First-principles data

[PET-OMat-S (machine-learned potential)] KNa2P in Fm-3m: E_f = -0.27 eV per atom
[DFT-PBEsol] Al₄Zr₂C₅ in R-3m, substitutional B on the C site (B_C) (next to 5 Al), substituted fraction x = 1/15: near-Fermi-level density of states (DOS, window half-width ≈ 0.4 eV) = 0.219 states/eV per atom